At the rev-vdW-DF2 level, hexagonal TaW₃Se₈ (P6̄m2) (-1.6% biaxial strain in the (0001) plane) shows a N(E) within ~0.4 eV of EF of 0.255 states/eV per atom, a strain energy of 7.517 meV per atom and a mean in-plane stress σ∥ (positive = tensile) of -3.608 GPa.
At the TM level, BaY2Se3 (P-3m1) (P3m1 order with 17% unlike pairs) shows a N(E) within ~0.4 eV of EF of 0.408 states/eV per atom.
At the rev-vdW-DF2 level, trigonal Ti₂Pt₃S₅Se₅ (P3m1) shows a N(E) within ~0.4 eV of EF of 0.316 states/eV per atom.
At the OFR2 level, orthorhombic Ca₅Ga₂P₄ (Cmce) (at 8 GPa) shows a N(E) within ~0.4 eV of EF of 0.213 states/eV per atom.
At the TM level, ScPtCo2 (P4/mmm) (spins up-up-down-down) shows a N(E) within ~0.4 eV of EF of 0.774 states/eV per atom, a maximum spin magnetic moment on a single atom of 1.442 Bohr magnetons and a total energy relative to the calculation initialised with parallel magnetic moments of -6.904 meV per Co atom.
According to BLYP, trigonal Nb₃Mn₅Co₃Zn (P3m1) (+1.5% uniaxial strain along [0001]) has a N(E) within ~0.4 eV of EF of 1.160 states/eV per atom, a spin polarization ratio near the Fermi energy of -4.98 % and a maximum spin magnetic moment on a single atom of 0.888 Bohr magnetons.
According to r2SCAN+rVV10, trigonal WMo₂O₈ (P3̄m1) (+1% biaxial strain in the (001) plane) has a N(E) within ~0.4 eV of EF of 0.281 states/eV per atom, a strain energy of 1.409 meV per atom and a mean in-plane stress σ∥ (positive = tensile) of 1.373 GPa.
According to r2SCAN meta-GGA, InSb (Cmcm) (+3% shear strain between [010] and [100]) has a N(E) within ~0.4 eV of EF of 0.382 states/eV per atom and a τ_shear of 0.738 GPa.
According to DFT (PBEsol), rhombohedral Y₅Mn₃Sb₈ (R3̄m) has a N(E) within ~0.4 eV of EF of 0.545 states/eV per atom, a spin polarization ratio near the Fermi energy of 31.35 % and a maximum spin magnetic moment on a single atom of 3.618 Bohr magnetons.
According to HSE06 hybrid DFT, cubic LuMn₆Se₈ (Fm3̄m) (+2% uniaxial strain along [111]) (remark: not the ground state) has a N(E) within ~0.4 eV of EF of 0.133 states/eV per atom, a spin polarization ratio near the Fermi energy of 88.19 % and a maximum spin magnetic moment on a single atom of 4.463 Bohr magnetons.
According to optPBE-vdW, TiNbCo4 (F-43m) has a N(E) within ~0.4 eV of EF of 1.572 states/eV per atom, a spin polarization ratio near the Fermi energy of -8.93 % and a maximum spin magnetic moment on a single atom of 0.368 Bohr magnetons.
At the HSEsol level, orthorhombic Ru₆Ag₆CuNi₃ (Fmm2) shows a N(E) within ~0.4 eV of EF of 0.597 states/eV per atom.